Simulation summary

Zr4Fe6AlSb [P-3m1], no spin | PBEsol | cell volume per atom 15 Å³ per atom
Zn3SSe2 [I-4m2, #119] | optB88-vdW | cell volume per atom 23 Å³ per atom
wurtzite SiGe [P63mc, #186], under uniaxial strain of -2.25% in the [1-100] direction | GFN1-xTB (tight binding) | calculated bandgap energy 0.2 eV; vs measured: Si0.5Ge0.5 (alloy, amorphous): optical gap = 1.43 eV (film, hydrogenated a-Si,Ge:H, about 50 at.% Ge, magnetron sputtered, Tauc plot)
SnPb2CGe2 [I-4m2, #119] | AM05 | density of states N(E) averaged over approximately EF ± 0.2 eV 0.272 states/eV per atom